crystal & space group & case & theory & remark & result \\
\hline
HfCs$_2$O$_3$ & Cmcm, No. 63 & - & MACE-MPA-0 (machine-learned potential) & - & ΔE (vs. P21/c phase) -69.43 meV/atom \\
C$_6$H$_4$BrNO$_2$ & P-1, No. 2 & under an applied pressure of 1.5 GPa & rVV10 & - & reciprocal of the direction-averaged inverse hole effective mass 2.199 m_e \\
SrMnGa & P4/nmm & - & hybrid DFT (HSE06) & - & magnetic moment per atom 1.33 Bohr magnetons per atom \\
SnAuSb & P3m1, No. 156 & - & DFT (LDA) & - & average DOS within approximately ±0.2 eV of the Fermi level 0.447 states/eV per atom; average electron speed at the Fermi level 11.02 10⁵ m/s \\
SbSO & I4/mmm & - & hybrid DFT (HSE06) & doubtful: it includes the strain energy of another functional's geometry & ΔH$_f$ -0.63 eV/atom \\
Ti$_2$HfS$_6$ & C2/m, No. 12 & - & HSE06+D3(BJ) & doubtful: it includes the strain energy of another functional's geometry & ΔH$_f$ -1.64 eV/atom \\
In$_2$ZnAg & R-3m, No. 166 & (0001) biaxial strain, ε = -1.2% & DFT-PBEsol & - & V/N 19.7 Å3/atom \\
AlNi$_5$ & P4/mmm, No. 123 & - & DFT (LDA) & - & ΔH$_f$ -0.20 eV/atom \\